Calculated properties

Pd6GeSi2 (P-6, #174), -0.75% [0001] uniaxial strain by PBE -> N(E) within ~0.2 eV of E_F 0.221 states/eV per atom, strain energy 0.185 meV atom⁻¹, longitudinal stress in uniaxial tension (+) or compression (−) -0.498 GPa
SrZnSi3 (I4mm, #107) by PBE -> N(E) within ~0.2 eV of E_F 0.313 states/eV per atom, G_Hill 32.28 GPa, aggregate Young's modulus Y (VRH) 83.24 GPa, c11 97.53 GPa, c12 57.19 GPa, c13 39.19 GPa
CuBeCl4 (P-4m2) by r²SCAN -> N(E) within ~0.2 eV of E_F 0.320 states/eV per atom, spin polarization near the Fermi level -80.39 %, maximum atom-resolved spin moment 0.533 Bohr magnetons
delta1-MoN, (0001) plane strained biaxially by -1.5% by PBEsol -> N(E) within ~0.2 eV of E_F 0.523 states/eV per atom, ⟨v_F⟩ 6.612 10⁵ m/s, strain energy 9.958 meV atom⁻¹, average of the two in-plane principal stresses (tension taken as positive) -10.82 GPa
simple cubic As by PBE+D3(BJ) -> N(E) within ~0.2 eV of E_F 0.418 states/eV per atom, ⟨v_F⟩ 16.00 10⁵ m/s, G_Hill 42.38 GPa, aggregate Young's modulus Y (VRH) 109.2 GPa, energy difference ΔE with respect to the Cmce phase 28.80 meV atom⁻¹, ν_H 0.289; vs lab value: As (R-3m): Young's modulus 39 GPa
Bi2RuFeO6 (R3, #146), -1.5% [0001] uniaxial strain by r²SCAN -> N(E) within ~0.2 eV of E_F 0.496 states/eV per atom, spin polarization near the Fermi level 59.05 %, maximum atom-resolved spin moment 3.968 Bohr magnetons
Hf3Zr3N4 (Cm, #8), +1% [001] uniaxial strain by PBEsol -> N(E) within ~0.2 eV of E_F 0.451 states/eV per atom, strain energy 1.173 meV atom⁻¹, longitudinal stress in uniaxial tension (+) or compression (−) 3.079 GPa
simple cubic Bi by PBE+D3(BJ) -> N(E) within ~0.2 eV of E_F 0.545 states/eV per atom, ⟨v_F⟩ 17.42 10⁵ m/s